First-principles data

Sb substituted for Si at the metastable variant of the coincidence-lattice interface joining tetragonal MoSi2(110) to O-terminated α-quartz SiO2(0001) (most stable site, solute coverage 1 atom per 1.59 nm², 9:7 coincidence cell, 19° rotation, SiO2 strained 4.4% and 4%) was studied in DFT-r2SCAN (remark: an idealized interface, with no sites tried inside the SiO2; the partner has distorted; the clean interface may be only metastable; the host has moments that may be an artifact), where its distance from the Sb solute to the nearest Si atom equals 2.67 Å, its distance from the Sb solute to the nearest Mo atom equals 2.77 Å, its distance from the Sb solute to the nearest O atom equals 3.13 Å, its Sb solute charge from Bader analysis equals -0.05 e and its Sb solute Voronoi volume equals 21.7 Å^3.